Computed values

We ran MACE-MPA-0 (machine-learned potential) on Co incorporated on the Pt sublattice (Co<sub>Pt</sub>) in La<sub>2</sub>ScPt<sub>2</sub> in P4/mbm (1 of 12 replaced) and found that its ΔE<sub>sub</sub> is 2.33 eV.
When Y<sub>7</sub>TaIr<sub>6</sub>Au<sub>2</sub> in I4mm (near pair) is calculated with r²SCAN+SOC, the density of states within about 0.4 eV of the Fermi energy is 0.541 states/eV per atom.
When a neutral Mo-on-Al antisite defect (Mo<sub>Al</sub>) in Ti<sub>3</sub>MoAl<sub>2</sub> in P-3m1 (pure-element reservoirs, 54-atom supercell) is calculated with rev-vdW-DF2 (remark: doubtful: it includes the strain energy of another functional's geometry), the formation energy E<sub>f</sub> is 0.33 eV.
When a neutral Ge-on-Cu antisite defect (Ge<sub>Cu</sub>) in YCuMnGe<sub>2</sub> in I-4m2 (simulation box of 25 atoms) is calculated with r2SCAN, the density of states within about 0.4 eV of the Fermi energy is 0.349 states/eV per atom, the spin polarization near the Fermi level is -26.18 %, the total spin moment m<sub>s</sub> of the cell is 17.52 μB and the maximum local spin moment is 3.580 μB.
When Ti<sub>3</sub>VC<sub>3</sub> in Cmcm is calculated with r²SCAN+SOC, the density of states within about 0.4 eV of the Fermi energy is 0.428 states/eV per atom.
When a (11-20)-oriented ordered Rb<sub>2</sub>Se<sub>0.5</sub>Te<sub>0.5</sub> surface in R-3m (film thickness 5.8 Å) is calculated with PBEsol, the EA is 1.62 eV.
When F incorporated on the O sublattice (F<sub>O</sub>) (site 2 of 4) in WTi<sub>2</sub>IrO<sub>8</sub> in Cmm2 (12.5% F doping) is calculated with PBEsol+U, the density of states within about 0.4 eV of the Fermi energy is 0.351 states/eV per atom.
When Hf2VS4Se2 in C2/m is calculated with optB86b-vdW, the density of states within about 0.2 eV of the Fermi energy is 0.493 states/eV per atom, the spin polarization near the Fermi level is 88.57 % and the maximum local spin moment is 1.099 μB.
When a sheet of Ga2SeS is calculated with MS-B86bl, the ionization potential is 5.89 eV.
We ran PBEsol on a (10-10)-oriented Sc<sub>3</sub>O surface in R-3c (film thickness 4.8 Å) and found that its E<sub>surf</sub> is 1.37 J m⁻².
We ran AM05 on H incorporated on the O sublattice (H<sub>O</sub>) in rhombohedral lanthanum aluminate in R-3c (1 of 24 replaced) and found that its computed largest energy gap near the Fermi level is 3.665 eV and its computed E<sub>gap</sub> (HOMO-LUMO) is 0.000 eV. Experimentally, undoped LaAlO3 (perovskite, R-3c) has a band gap of 5.6 eV.
We ran r2SCAN on Al incorporated on the Hg sublattice (Al<sub>Hg</sub>) (site 1 of 3) in Cd<sub>3</sub>Hg<sub>3</sub>S<sub>5</sub>Se in P1 (1 of 9 replaced) and found that its ΔE<sub>sub</sub> is -1.88 eV.
When Pt4BiSb3As4 in R3 is calculated with LDA, the density of states within about 0.4 eV of the Fermi energy is 0.148 states/eV per atom and the E<sub>mix</sub> (ref. PtSbAs and PtBiAs, both P213) is 5.405 meV per atom.
We ran PBEsol on a neutral Cu-site vacancy (V<sub>Cu</sub>) in Ba<sub>2</sub>UCu<sub>2</sub>S<sub>5</sub> in C2/m (pure-element reservoirs, 30-atom supercell) and found that its formation energy E<sub>f</sub> is 0.13 eV.
When Ag incorporated on the Pd sublattice (Ag<sub>Pd</sub>) (12-fold site) in Pd<sub>5</sub>InGe in P4/mmm (1 of 20 replaced) is calculated with HSE06, the density of states within about 0.4 eV of the Fermi energy is 0.202 states/eV per atom.
When a (101)-oriented L10 VIr surface in P4/mmm (film thickness 13.1 Å) is calculated with MS-PBEl (remark: doubtful: it includes the strain energy of another functional's geometry), the E<sub>surf</sub> is 2.51 J m⁻².